Formula  Case  Method  Remark  Local moment on the Cl atom (charge 0, in its PAW sphere) [μB]
cubic BAs  Cl interstitial  r2SCAN  the spin is unsure; a lower state may be missing; this charge state isn't settled  0.05